Task: estimate the harmonic transition-state theory on RPBE//rev-vdW-DF2 result for the reaction Al(EtCp)Cl2* → Al(EtCp)Cl* + Cl* on Al/Ni-terminated NiAl(110).
Answer: log10 of the forward rate constant in s⁻¹ at 200 °C 10.5, log10 of the forward rate constant in s⁻¹ at 300 °C 10.9, log10 of the forward rate constant in s⁻¹ at 400 °C 11.2, log₁₀(k_−1/s⁻¹), reverse step, per site with θ = 1 for each reacting adsorbate, T = 300 °C 12.2 and log10 of the reaction probability per gas-surface collision at 300 °C -5.3

Q: What does ωB97M-V/SMD//B3LYP-D4 give for the aqueous cleavage of the Ge-N bond of Ge(OH)3-NHGeH3 (a cluster model of germanium oxynitride) by acid hydrolysis with H3O⁺ (3 further explicit waters, etchant at 1 mol/L, associative path) (remark: this method missed its lab check)?
A: The electronic energy ΔE of the product complex referenced to the free reactants is -118.8 kJ mol⁻¹.

Q: What does HSE06 give for Sc-doped monoclinic ZrO2 (P21/c) with 6.25% of cation sites doped, charge-compensating O vacancies on 1.56% of O sites and uncompensated O vacancies on a further 1.56% (zero stress, one Zr30Sc2O62 special quasirandom structure (SQS)) (remark: not checked against measurements)?
A: The ⟨ε^S⟩, static relative permittivity is 18.9, the tr(ε∞)/3 is 4.61, the minimum principal static dielectric constant (clamped, constant strain) is 16.4, the intermediate principal static dielectric constant (strain-clamped) is 19.5 and the maximum principal static dielectric constant, strain-clamped is 20.9.

Task: estimate the ωB97M-V/SMD//B3LYP-D4 result for the second transition state in the aqueous cleavage of the Si-N bond of Si(NHSiH3)3-NH2 (a cluster model of silicon nitride) by water (helped by H2PO4⁻) (3 further explicit waters, etchant at 1 mol/L, associative path; at this point: Si-N breaks).
Answer: Si-N WBO (bond to leaving group) 0.18, intrinsic atomic orbital partial charge on the central silicon atom 1.74 e and net atomic charge of the leaving N from IAO population analysis -0.82 e

Q: What does RPBE//rev-vdW-DF2 give for the reaction Ir(CH2CHCHCH2)(Cp)* + O* → Ir(Cp)* + CH2CHCH(CH2)O* on Ir(111) (remark: this method puts whole depositions too far uphill)?
A: The energy change of the surface reaction, each species adsorbed on its own is -2.07 eV.

Task: estimate the ωB97X-D3(BJ) result for gaseous [(AlBr3)2]⁻ (doublet, rearranged, anion of: aluminium tribromide dimer).
Answer: least positive Hirshfeld charge at a single Al center 0.22 e, highest q_Hirshfeld among the Al atoms 0.23 e, Hirshfeld charge q(Br) per atom -0.24 e, unpaired spin population on each aluminum from Hirshfeld analysis 0.30 and unpaired spin population on each bromine from Hirshfeld analysis 0.07

Q: What does r2SCAN-D4//ωB97X-D3(BJ) give for the gas-phase reaction Hf(MeCp)2(CH3)2 + Si(NH2)4 → Hf(NHSi(NH2)3)(MeCp)(CH3)2 + MeCpH (second reactant: a molecular model of an amino group; surface modeled: silicon nitride; MeCpH: 1-methylcyclopentadiene) (remark: not checked against measurements; another of the model's groups binds in the highest saddle, which may lie too low)?
A: The enthalpy of activation at 298 K (singlet pathway, from separated reactants) is 75.0 kJ mol⁻¹.

Q: What does LAK + Boltzmann transport with a constant mean free path give for Nb3Ru5B2 (P4/mbm, No. 127) (r2SCAN-optimized geometry) (remark: the same calculation in r2SCAN missed its lab check; so anisotropic that a polycrystal's value can lie far from the mean)?
A: The ordinary low-field Hall coefficient RH for B ∥ a at 295 K (negative for electrons) is 5.15 ×10⁻¹⁰ m³/C, the low-field ordinary Hall coeff. (295 K, B ∥ c, n-type negative) is 87.9 ×10⁻¹⁰ m³/C and the direction-averaged ordinary low-field Hall coefficient RH at 295 K (negative for electrons) is 32.7 ×10⁻¹⁰ m³/C.

Q: What does PBE0-D3(BJ)//ωB97X-D3(BJ) give for the gas-phase DEA channel SiH(OH)3 + e⁻ → SiH(OH)2⁻ + OH (remark: not checked against measurements)?
A: The thermochemical threshold at 0 K is 4.54 eV.

Task: estimate the ωB97M-V//ωB97X-D3(BJ) result for gaseous CH3CH2CH2O (remark: not checked against measurements).
Answer: electron affinity E(optimized neutral) − E(optimized anion) 1.63 eV

Task: estimate the r²SCAN result for an In atom (bonded to 5 O; 3.69 Å from the defect) at an O vacancy (charge +2; the missing O was bonded to 1 In, 1 Ga and 1 Zn; nearest metals In at 2.6 Å, Zn at 2.7 Å, Zn at 2.8 Å, Ga at 2.9 Å and In at 3.1 Å) in a-InGaZnO4 (cooling rate 270 K/ps) (remark: not checked against measurements; a learned potential made the glass; includes a lasting rearrangement of the glass; without the cell's charged background, about 0.2 eV higher per unit of positive charge; with the core hole its sign may differ).
Answer: initial-state In 1s binding energy relative to the average for indium in the defect-free film 0.19 eV and initial-state ΔBE(In 1s) vs. the same atom without the defect -0.08 eV

Q: What does r²SCAN give for the deformation-type intrinsic stacking fault (I2) on (0001) in ZnO (P63mc, No. 186) (stretched by 3% perpendicular to the plane, with the work term for that constant stress included, periodic images 48 Å apart) (remark: not checked against measurements)?
A: The computed decrease in band gap is 0.034 eV, the valence-band offset relative to the perfect crystal (positive when the edge is higher) is 0.018 eV and the ΔEc relative to the perfect crystal (positive = higher in energy) is -0.016 eV.

Task: estimate the HSE06 on r2SCAN geometries result for heavily doped InGaZnO4 (R3m) in which 3.1×10²¹ aluminum atoms per cm³ replace 25% of the zinc atoms (non-SOC calculation, crystal with distinct Ga and Zn layers, ordered array of charge-neutral dopants, undoped lattice constants from r2SCAN) (remark: not checked against measurements).
Answer: change in CBM energy due to doping, with the host atom cores as reference -0.354 eV, unfolded spectral weight of the conduction band minimum 99 % and projection of the CBM state onto Al 1.6 %

Q: What does r2SCAN on HSE06 geometries give for the N_{O}–Cu_{i} complex in quartz (SiO2) (P3221, No. 154) (charge -1, spin 1/2, about C1 symmetry, nucleus: Cu with 1 N at 1.90 Å, 1 Si at 2.31 Å and 1 O at 2.36 Å, part of the defect and with the most spin) (remark: transition-metal guests' couplings missed their lab check; this charge is never the stable one)?
A: The copper-63 isotropic hyperfine parameter is 2450 MHz and the anisotropic part (A∥ − A_iso)/2 of the ⁶³Cu hyperfine interaction is 45.1 MHz.

Task: estimate the scalar-relativistic r2SCAN result for an isolated pair of neutral V and Cs atoms (lowest electronic state found).
Answer: HOMO level at 0.7 Å separation -3.57 eV, HOMO level at 0.8 Å separation -4.62 eV, HOMO level at 0.9 Å separation -4.50 eV, HOMO level at 1 Å separation -4.13 eV, HOMO level at 1.1 Å separation -3.76 eV and HOMO level at 1.2 Å separation -3.41 eV

Q: What does rev-vdW-DF2 give for S-site NH2 substitutional in a freestanding trigonal-prismatic (2H) MoS2 monolayer (remark: such values missed their lab check)?
A: The (1+/0) CTL above the VBM is 0.69 eV, the (1+/0) CTL below the CBM is 1.04 eV, the absolute (+1/0) transition level (vacuum level = 0) is -5.47 eV, the (0/1-) CTL above the VBM is 1.71 eV, the (0/1-) CTL below the CBM is 0.02 eV and the absolute (0/-1) transition level (vacuum level = 0) is -4.45 eV.

Q: What does RPBE//r2SCAN+rVV10 give for the removal of one surface atom as InBr3(g) on hydroxylated bixbyite In2O3(111), with 3.4 bridging OH per nm², after replacing 2.3 OH per nm² by Br (1.78 nm² cell) (remark: not checked against measurements; an upper bound)?
A: The removal energy at the easiest site found, with any ligands taken from the surface is 5.42 eV.

Q: What does r2SCAN+rVV10 with PBEsol's Born charges and ε∞ give for Ruddlesden-Popper-type Sr4Ti3O10 ((001) film at +1% biaxial strain, space group Fmm2, the ideal Ruddlesden-Popper cell's axes a ≤ b, single domain at 0 K and fixed strain) (remark: this method missed its lab check; functionals disagree on whether it's polar; the cell is polar, so this may be a frozen ferroelectric's response)?
A: The min. principal dielectric constant (static) is 33.6, the intermediate principal value of the static permittivity tensor is 244 and the largest eigenvalue of the static dielectric tensor is 449.

Task: estimate the optB88-vdW//rev-vdW-DF2 result for Sc(N(CH3)2)3 adsorbed on Sc/Si-terminated ScSi(010) (axes c < a < b) (remark: the same calculation in rev-vdW-DF2 missed its lab check on binding energies; the program warned about an electronic state).
Answer: G_ads (harmonic), 10 Pa, 200 °C -2.50 eV, G_ads (harmonic), 10 Pa, 300 °C -2.18 eV and G_ads (harmonic), 10 Pa, 400 °C -1.87 eV

Q: What does DD-r2SCAN give for a Mg_{Si} center in 3C-SiC (most favourable atomic arrangement for each defect charge) (remark: not checked against measurements)?
A: The lowest principal value of the elastic dipole tensor for q = -1, EF = E_VBM (positive = expansive) is 7.0 eV, the middle principal elastic dipole moment at charge -1, Fermi level at VBM (sign convention: positive expands the crystal) is 13.6 eV and the highest principal component of the elastic dipole tensor, P_max (charge state -1, Fermi level at the valence band maximum, positive for expansion of the host) is 13.6 eV.

Q: What does r2SCAN+rVV10 give for the tetragonal polymorph of ZrO2 (P42/nmc) (on a (111) polar-phase template at +3% epitaxial strain, each phase in its own minimum-energy orientation) (remark: the tetragonal cell is distorted, and is tetragonal only on average; the atoms moved further after the cell was relaxed, which leaves some stress)?
A: The theoretical density is 5.907 g/cm3 and the effective polar optical phonon frequency is 249 cm^-1.

Task: estimate the PBE0-D3(BJ)//ωB97X-D3(BJ) result for the gas-phase dissociative ionization e⁻ + GeCl2(NEt2) → GeCl(NEt2) + Cl⁺ + 2 e⁻ (remark: not checked against measurements).
Answer: thermochemical threshold at 0 K 15.09 eV

Task: estimate the detailed balance with unit sticking on rev-vdW-DF2 result for Al(CH3CH(CH3)O)I2 adsorbed on Al-terminated γ-TiAl(110) (remark: this method missed its lab check on binding energies; some starts fell apart, so it may be short-lived).
Answer: log10(kd/s⁻¹) for desorption at 200 °C -10.5, log10(kd/s⁻¹) for desorption at 300 °C -5.4 and log10(kd/s⁻¹) for desorption at 400 °C -1.9

Task: estimate the r²SCAN result for a Zn atom (bonded to 4 O; 3.92 Å from the defect) at an O vacancy holding one H (charge -1; as H on metal; the missing O was bonded to 3 In and 1 Zn; nearest metals Zn at 1.8 Å, In at 2.2 Å, In at 2.7 Å, In at 2.8 Å and In at 3.4 Å) in In-Ga-Zn oxide (amorphous, 2:1:1 metal atomic ratio) (remark: not checked against measurements; a learned potential made the glass; it may ionize in a larger cell; metals trap two of the electrons, and in HSE06 such forms are almost never as stable as charge +1; without the cell's charged background, about 0.2 eV higher per unit of positive charge; with the core hole its sign may differ).
Answer: initial-state Zn 1s binding energy relative to the average for zinc in the defect-free film 0.21 eV and initial-state ΔBE(Zn 1s) vs. the same atom without the defect 0.59 eV